crystal & space group & case & theory & remark & result \\
\hline
PtSbAs & P2$_1$/c, monoclinic & (001) surface, 9.4-Å-thick slab & r2SCAN meta-GGA & - & nearest-neighbor distance averaged over all atoms 2.500 Å; slab thickness d between the centres of the outermost atoms 7.511 Å; minimum interatomic distance 2.414 Å \\
CrRh$_2$ & P6$_3$/mmc, hexagonal & (10$\bar{1}$0) surface, 4.6-Å-thick slab & DFT (PBEsol) & doubtful & nearest-neighbor distance averaged over all atoms 2.440 Å; slab thickness d between the centres of the outermost atoms 3.278 Å; minimum interatomic distance 2.395 Å \\
V$_3$Ru$_4$Ni & I4/mmm, tetragonal & (100) surface, 10.5-Å-thick slab & r2SCAN meta-GGA & - & nearest-neighbor distance averaged over all atoms 2.464 Å; slab thickness d between the centres of the outermost atoms 8.685 Å; minimum interatomic distance 2.341 Å \\
Hf$_6$NiSe$_2$ & P$\bar{6}$2m, hexagonal & (10$\bar{1}$0) surface, 12.7-Å-thick slab & r2SCAN meta-GGA & - & nearest-neighbor distance averaged over all atoms 2.690 Å; slab thickness d between the centres of the outermost atoms 11.12 Å; minimum interatomic distance 2.503 Å \\
CrRh$_8$ & - & (100)-oriented film, ~8 Å thick ({110} of the parent cubic lattice), outermost Rh replaced by Co & DFT (PBEsol) & doubtful & nearest-neighbor distance averaged over all atoms 2.449 Å; distance between the outermost atomic planes 6.243 Å; nearest-neighbour separation between a substitutional atom and the host film 2.398 Å \\
Hf$_2$SnSe$_6$ & P$\bar{3}$1m, trigonal & freestanding sheet, 2 layers thick & HSE06+D3 & - & nearest-neighbor distance averaged over all atoms 2.674 Å; distance between the outermost atomic planes 9.577 Å; average interlayer spacing 6.445 Å \\
Rh$_5$Si$_3$ & Pbam, orthorhombic & (010) surface, 10.1-Å-thick slab & r2SCAN meta-GGA & - & nearest-neighbor distance averaged over all atoms 2.361 Å; slab thickness d between the centres of the outermost atoms 9.223 Å; minimum interatomic distance 2.300 Å \\
La$_3$Pt$_2$NiSn$_3$ & P$\bar{6}$2m, hexagonal & (10$\bar{1}$0) surface, 19.7-Å-thick slab & r2SCAN meta-GGA & - & nearest-neighbor distance averaged over all atoms 2.886 Å; slab thickness d between the centres of the outermost atoms 18.43 Å; minimum interatomic distance 2.705 Å \\